We ran DFT (PBEsol) on PbCs2Cl2Br2(100) surface in I4/mmm (14.0 Å thick layer) and found that its ionisation energy is 5.22 eV.
We ran HSE06 hybrid DFT on the (100) surface of Cd2HgSSe2 in Cmc21 (12.8 Å film) and found that its ionisation energy is 6.19 eV.